## Pd5Ag3 [Fmmm]
HSE06 hybrid DFT results
near-Fermi-level density of states (DOS, window half-width ≈ 0.2 eV): 0.416 states/eV per atom

## RuIr4 [I4/m], (110) surface, 12.8 Å film
r2SCAN meta-GGA results
near-Fermi-level density of states (DOS, window half-width ≈ 0.2 eV): 1.033 states/eV per atom

## Ti3TaRu4 [P4/mmm], (110) surface, 10.9 Å thick film
r2SCAN meta-GGA results
near-Fermi-level density of states (DOS, window half-width ≈ 0.2 eV): 0.634 states/eV per atom

## HfNb2Ge [Cmcm], (001) surface, 6.1 Å thick film
r2SCAN meta-GGA results
near-Fermi-level density of states (DOS, window half-width ≈ 0.2 eV): 1.047 states/eV per atom

## Sn5Te6 [C2/m], (110) surface, 18.6 Å film
r2SCAN meta-GGA results
near-Fermi-level density of states (DOS, window half-width ≈ 0.2 eV): 0.498 states/eV per atom

## CoNiCu3Al5 [P4mm], (110) surface, 4.1 Å thick film
HSEsol results
near-Fermi-level density of states (DOS, window half-width ≈ 0.2 eV): 0.315 states/eV per atom
largest atomic spin magnetic moment: 1.727 μB

## SrAu2ZnSn [I-4m2], (100) surface, 8.8 Å film
DFT (PBEsol) results
near-Fermi-level density of states (DOS, window half-width ≈ 0.2 eV): 0.458 states/eV per atom

## Ba3Pd2Ga2 [Immm], (100) surface, 6.5 Å film
HSE06 hybrid DFT results
near-Fermi-level density of states (DOS, window half-width ≈ 0.2 eV): 0.613 states/eV per atom